r2SCAN+rVV10 predicts that cubic ThO2(111) on cubic Si(111) has a d_min (film–substrate) of 1.75 angstrom.
r2SCAN+rVV10 gives A15 W(110) on tetragonal InGaSb2(112) [zincblende (110)] a d_min (film–substrate) of 2.64 angstrom and a dipole-induced potential shift at the interface of 0.305 eV.